Simulation summary

At the r²SCAN level, BaSiN2 [I-42d] (+1.6% biaxial strain in the (110) plane) shows a cell length a of 5.519 Å, a lattice parameter c of 7.686 Å, a mass per unit volume of 5.492 g/cm3, a mean NN distance of 2.013 Å, a distance from barium to the closest atom in its first coordination shell of 2.808 Å and a maximum distance from Ba to its first-shell neighbors of 2.857 Å.
At the r²SCAN level, cubic WNi3 intermetallic [Pm-3n] shows a cell length a of 4.552 Å, a mass per unit volume of 12.67 g/cm3 and a mean NN distance of 2.343 Å.
According to r²SCAN, tetragonal AlB4N5 [I-4m2] has a cell length a of 2.644 Å, a lattice parameter c of 19.15 Å, a mass per unit volume of 3.479 g/cm3 and a mean NN distance of 1.613 Å.
At the r²SCAN level, tetragonal HfTiInAl intermetallic [P4mm] shows a cell length a of 2.973 Å, a lattice parameter c of 8.482 Å, a mass per unit volume of 8.153 g/cm3 and a mean NN distance of 2.880 Å.